Calculated properties

Crystal  System  Functional  Remark  Total EI cross section (8 eV) [Å²]  Total EI cross section (10 eV) [Å²]  Total EI cross section (12 eV) [Å²]  Total EI cross section (15 eV) [Å²]  Total EI cross section (20 eV) [Å²]  Total EI cross section (30 eV) [Å²]
gaseous Li(dmae)  name: (2-dimethylaminoethoxo)lithium  binary-encounter-Bethe (BEB) theory on G0W0 levels//ωB97X-D3(BJ)  not checked against measurements  0.0282  0.647  1.47  3.27  7.07  12.6